## H-terminated Si(110), reaction Ga(CH3)3(g) + H* → Ga(CH3)2* + CH4(g) (exchange with a surface group; the two bonds swap partners) at a surface Si atom, 1.25 nm² cell
HSE06-D3(BJ)//r2SCAN+rVV10 results
remark: its k-points omit Γ, so the gap may be too wide
energy of the slab's lowest unoccupied state relative to the vacuum level after reaction and removal of any gas-phase product: -2.88 eV